compound, system, method, H-B Mayer bond order (additional bond between the two reactants), total Hirshfeld charge on the first reactant's atoms [e]
exit-channel complex of the gas-phase InH2(CH3) + BH3 → InH3 + BH2CH3 ligand exchange, in the singlet electronic state, ωB97X-D3(BJ), 0.60, 0.29